{"formula": "tetragonal SrMnRuGe2", "sg": "I-4m2", "xc": "r²SCAN", "resistivity times mean free path along worst axis [×10⁻¹⁶ Ω m²]": 30.0, "spin polarisation of current [%]": 5}
{"formula": "orthorhombic Nd6N3S4Br", "sg": "Pnma", "xc": "r²SCAN", "mean Bader charge (Nd) [e]": 1.91, "mean Bader charge (N) [e]": -1.74, "mean Bader charge (S) [e]": -1.37, "mean Bader charge (Br) [e]": -0.77}